At the r2SCAN ΔSCF on r2SCAN+rVV10 geometries level, an N atom (in NH; bonded to H, and to N and Si of the surface) of reacted NH (turned into H3N2 (with NH2 from the slab, on Si)) on β-Si3N4(0001) surface with 6.0 NH2 and 6.0 NH groups per nm² (0.67 nm⁻² coverage) (remark: its lab check passed, but had no case like this; other products may be lower) shows a N 1s BE (vs. E_vac of the adsorbate-free surface, one-point calibration to experiment) of 402.71 eV, a N 1s binding energy shift relative to the substrate peak of 2.29 eV, a N 1s XPS shift due to initial-state effects, measured from the substrate's own peak of 1.48 eV and a final-state contribution to the N 1s core-level shift relative to the substrate peak of 0.81 eV.